r2SCAN predicts that CuRhSnZr in No. 216 has a DOS near E_F (about ±0.2 eV) of 0.257 states/eV per atom and an average electron speed at the Fermi level of 2.653 10⁵ m/s.

HSE06 gives Al2Ga3Lu in No. 164 a DOS near E_F (about ±0.2 eV) of 0.188 states/eV per atom.